Computed values

formula & symmetry & theory & remark & energy of mixing from SrHfO3 and SrZrO3 in the I4/mcm structure [meV/atom] \\
\hline
ordered SrHf₀.₅Zr₀.₅O₃ & I4/m & PBEsol & doubtful: the cell and its end members may not have kept one structure & -0.030 \\